When Ta4Se9S3 (Pm) is calculated with OFR2 (remark: doubtful: it includes the strain energy of another functional's geometry), the ΔE_mix vs. P21/m TaSe3 and P21/m TaS3 is 7.553 meV/atom.